OH⁻-induced splitting of the Si–N bond of the water-solvated silicon nitride cluster Si(NH2)3-NH2, 4 additional explicit H₂O, etchant at 1 mol L⁻¹, associative reaction path | ωB97M-V/SMD//B3LYP-D4 (remark: this method missed its lab check; the change with temperature is unreliable; ωB97M-V's Si-N barriers are far below those from measured etch rates) | maximum Gibbs energy rise from the reactants or any minimum to a later transition state at 80 °C: 71.4 kJ mol⁻¹ | common logarithm of the transition-state theory (TST) rate per bond per second in 1 molar etchant at 80 °C: 2.3
neutral aqueous hydrolysis of Si(GeH3)(OH)2–GeH3 (a cluster mimicking SiGe) at the Si–Ge bond, 1 extra explicit H2O, pure water with no added etchant, direct, adduct-free | ωB97M-V/SMD//B3LYP-D4 (remark: this method missed its lab check; the change with temperature is unreliable; ωB97M-V's barriers for Ge and SiGe are far above those from measured etch rates) | maximum Gibbs energy rise from the reactants or any minimum to a later transition state at 80 °C: 95.2 kJ mol⁻¹ | log10 of the per-bond transition state theory rate in s⁻¹ at 80 °C in pure H2O: -1.2 | maximum Gibbs energy rise from the reactants or any minimum to a later transition state at 160 °C: 106.4 kJ mol⁻¹ | log10 of the per-bond transition state theory rate in s⁻¹ at 160 °C in pure H2O: 0.1